hydroxylated m-ZrO2(-111) slab with 4.5 bridge-bonded OH per nm² of surface, surface Zr atom (bonded to 6 O, and to O of the adsorbate; 1.5 Å below the adsorbate-free surface's top heavy atom; one of 2 alike) beside reacted 2,2,6,6-tetramethyl-3,5-heptanedione (enol) (split into C11H19O2 (on Zr) and H (on O)), surface concentration Γ = 0.56 nm⁻² | PBEsol ΔSCF on r2SCAN+rVV10 geometries (remark: its lab check passed, but had no case like this; its calibration, in a metal, may not carry over; other products may be lower; less sure for a transition metal in a compound) | BE(Zr 3d5/2) relative to E_vac of the surface prior to adsorption (single-line experimental calibration) 185.81 eV
dimerized Si(100) (2×1) with a monolayer of F, one on each dimer atom, Zr atom (in C9H17N2Zr; bonded to 2 N and 5 C, and to 2 F of the surface) of reacted ZrCp(NMe2)3 (split into C9H17FN2Zr (with F from the slab, on F) and C2H6N (on Si)), surface concentration Γ = 0.85 nm⁻² | PBEsol ΔSCF on r2SCAN+rVV10 geometries (remark: its lab check passed, but had no case like this; its calibration, in a metal, may not carry over; other products may be lower; less sure for a transition metal in a compound) | BE(Zr 3d5/2) relative to E_vac of the surface prior to adsorption (single-line experimental calibration) 186.14 eV